At the DFT-r2SCAN level, rhombohedral Fe$_5$Co$_2$ (space group R$\bar{3}$m) shows a shear modulus of 109 GPa and a modulus of elasticity of 276 GPa.

At the DFT-r2SCAN level, rhombohedral Pd$_3$Se$_2$ (space group R32) shows a width of the hyperbolic energy window of 0.00 eV, a chroma of 7, a lightness L* of 82, a redness (a*) of -2, a colour coordinate b* of 7 and a minimum plasma energy over polarizations of 3.38 eV.

At the DFT-r2SCAN level, NdPd6Au5 (space group Immm) shows a theoretical density of 14.29 g/cm3, a decomposition energy ΔE$_d$ (compound minus competing phases) of 15 meV atom⁻¹ and a density of states at the Fermi level of 0.24 per eV per atom.

At the r2SCAN+rVV10 level, rhombohedral Ca$_3$Bi$_2$Te$_6$ (space group R$\bar{3}$m) shows a V/N of 33.5 Å3/atom.

At the r2SCAN+U level, tetragonal Zn$_3$MnFe$_8$O$_{16}$ (space group P$\bar{4}$m2) shows a formation enthalpy of -1.74 eV atom⁻¹.

At the r2SCAN+U level, rhombohedral Sc$_3$MoO$_6$ (space group R$\bar{3}$) shows a shear modulus of 75 GPa and a modulus of elasticity of 197 GPa.

According to DFT-r2SCAN, cubic Ni$_{21}$Ga$_2$B$_6$ (space group Fm$\bar{3}$m) has a V/N of 9.6 Å3/atom.

According to AMSET without the carriers' screening of phonons (r2SCAN's bands fitted to HSE06's, with spin-orbit coupling), Ba2SiTe4 (space group P21/m) has a hole mobility at 600 K (AMSET) of 7 cm² V⁻¹ s⁻¹, an AMSET power factor S²σ at optimal hole doping at 600 K of 2.4 μW/(cm K²), an AMSET-predicted Seebeck coefficient α at n$_h$ = 10¹⁹ cm⁻³ and T = 600 K of 342 μV/K, a maximum p-type thermoelectric figure of merit at 600 K (assumed κ$_L$) of 0.13, an AMSET-calculated p-type mobility at 600 K along the axis with the second-highest mobility of 3 cm² V⁻¹ s⁻¹ and a 1/τ$_{POP}$ (holes, pure crystal, 600 K) of 448.7 per ps.